Computed values

hydroxylated (010) surface of β-Ga2O3 with terminal and bridging OH densities of 5.8 and 5.8 nm⁻², respectively, reaction O-SnCl3* + H2O → O-SnCl2(OH)* + HCl (co-reactant's ligand exchange; following O-H* + SnCl4 → O-SnCl3* + HCl; the grafted Sn is bonded to one O and two OH of the surface), A = 1.37 nm² per surface cell; r²SCAN+rVV10; ZPE shift of the initial-state adsorption energy (before reaction): 0.14 eV; zero-point vibrational contribution to the energy of reaction, from isolated reactants to isolated products: -0.06 eV
dissociation of adsorbed Si2H6 into adsorbed SiH3SiH2 and H on the F-covered, Si-terminated Mo3Si(110) surface (17.7 F nm⁻²), in-plane cell area 1.35 nm²; optB88-vdW//rev-vdW-DF2 (remark: the same calculation in rev-vdW-DF2 missed its lab check on clean surfaces' barriers; the surface itself rearranges; the layer rearranges into a higher form than its reference, and a lower one may exist); apparent activation barrier, referenced to the gas-phase reactant: 2.09 eV
hydroxylated (001) surface of monoclinic ZrO2 with 7.5 bridging OH groups per nm², band of the skeletal bend at Zr bonded to six O (mixed with the skeletal bend at Zr bonded to seven O; symmetric Hf-O stretch of O bonded to Hf and two Zr; one mode per cell) at the reacting site after the step O-H* + HfCl4 → O-HfCl3* + HCl, in-plane cell area of 1.1 nm²; rev-vdW-DF2 (remark: not checked against measurements; the product may have lower forms); I_IR per cell (E ⊥ surface): 98 km/mol
silicon (100) (clean p(2×2) buckled-dimer starting surface, added fluorine coverage 13.5 nm⁻²), one impact of a neutral 15 eV Ar atom, normal incidence, aimed 0.1 Å from the highest Si atom, on a line passing 1.30 Å from F 0.8 Å above the top and 1.50 Å from F 0.6 Å above the top, slab at 0 K, at the moment of greatest force on the projectile; r²SCAN+rVV10 on r²SCAN geometries (remark: not checked against measurements; one trajectory, not a mean); potential energy referenced to the undisturbed surface and a distant projectile: 7.64 eV